Simulation summary

- clean InP(110), reaction Zn(CH3)2(g) → ZnCH3* + CH3* (dissociative adsorption; ZnCH3 goes to the P atom and CH3 to the In atom) at two bonded surface atoms (bare In and bare P), 1.47 nm² cell: transition-state theory on HSE06-D3(BJ)//r²SCAN+rVV10 (remark: r2SCAN+rVV10 missed its lab check on barriers) common logarithm of the rate constant in s⁻¹ for the adsorbed reactant to cross the barrier at 400 °C 9.6, common logarithm of the rate constant in s⁻¹ for the adsorbed reactant to cross the barrier at 550 °C 10.2, common logarithm of the rate constant in s⁻¹ for the adsorbed reactant to cross the barrier at 700 °C 10.6
- pristine tungsten (110) substrate, Si atom (in C5H16NSi2; bonded to N and 3 C) of reacted SiMe3(NHSiMe3) (split into C5H16NSi2 (on W) and CH3 (on W)), adsorbed at an areal density of 0.88/nm²: r²SCAN+rVV10 (remark: other products may be lower) length of the Si–N bond 1.78 Å, minimum Si–C bond length 1.86 Å, longest Si–C bond 1.87 Å, height above the topmost non-hydrogen atom of the adsorbate-free surface 3.5 Å
- GaAs in #216, coherent (111) twin boundary, rotation-type twin, compressed by 3% perpendicular to the fault plane, constant-stress enthalpy including the work term: r²SCAN (remark: not checked against measurements) planar fault energy 34.8 mJ/m²
- gaseous Sb(NH2)⁻, doublet, anion of: amidoantimony: ωB97X-D3(BJ) harmonic wave number ν̃ of vibration 1 of 6 in order of increasing energy 477 1/cm, harmonic wave number ν̃ of vibration 2 of 6 in order of increasing energy 582 1/cm, harmonic wave number ν̃ of vibration 3 of 6 in order of increasing energy 809 1/cm, harmonic wave number ν̃ of vibration 4 of 6 in order of increasing energy 1558 1/cm, harmonic wave number ν̃ of vibration 5 of 6 in order of increasing energy 3540 1/cm, harmonic wave number ν̃ of vibration 6 of 6 in order of increasing energy 3633 1/cm
- amorphous InGaZnO4, O atom (bonded to 1 In, 2 Ga and 1 Zn; 2.61 Å from the defect) at an O vacancy holding one H (charge -1; as H on metal; the missing O was bonded to 3 In and 1 Zn; nearest metals Zn at 1.7 Å, In at 2.0 Å, In at 2.3 Å, In at 2.3 Å and Zn at 3.0 Å): r²SCAN (remark: such values missed their lab check; a learned potential made the glass; it may ionize in a larger cell; metals trap two of the electrons, and in HSE06 such forms are almost never as stable as charge +1) electric quadrupole coupling constant C_Q of the O-17 nucleus 1.00 MHz, EFG tensor asymmetry 0.84
- N-vacancy defect near the interface between Al$_2$O$_3$ and GaN(0001), 1.5 Å into GaN from interface 1, Ga-face GaN (0001) / Al$_2$O$_3$, 4-fold Ga coordination: HISS (remark: one site in one model; the defect moves or rebonds away from this site; includes a wider rearrangement of the stack; the same calculation in HSE06 missed its lab check) U_eff = E(q+1) + E(q−1) − 2E(q) at q = +1 3.32 eV, U_eff = E(q+1) + E(q−1) − 2E(q) at q = 0 -1.32 eV
- solution equilibrium [Ga(H$_2$O)$_6$]^3+ + C$_5$H$_7$O$_2$^- <=> [Ga(C$_5$H$_7$O$_2$)(H$_2$O)$_4$]^2+ + 2 H$_2$O with water as the solvent, ligand, in any protonation state: acetylacetonate: r²SCAN-D4/SMD//B3LYP-D4 with 12 explicit outer waters (remark: the same calculation in ωB97M-V/SMD missed its lab check; the method's mean absolute error on like measurements is 1.9 log units) log10 K$_{assoc}$ at T = 25 °C 11.8
- amorphous SiO2 with 4.1 OH per nm², reaction O-H* + HfCp(OMe)3 → O-Hf(C5H5)(OMe)2* + MeOH (HfCp(OMe)3 = (cyclopentadienyl)trimethoxohafnium) at a full inhibitor layer of acetic acid (bound by AcOH + OH* → C2H3O2* + H2O; 3.4 per nm²), 1.45 nm² cell, gas at 10 Pa: transition-state theory on optB88-vdW//r²SCAN+rVV10 (remark: not checked against measurements; one patch of a glass that a learned potential made; the slab has a lower form; with estimated vibrations) E$_a$(from adsorbed state, 250 °C) in the Arrhenius rate law 0.52 eV, log10 of the forward rate constant from the adsorbed state (s⁻¹) at 250 °C 8.1, base-10 logarithm of the reverse rate coefficient in s⁻¹ at 250 °C 10.5, log10 of the reaction probability at 250 °C -5.8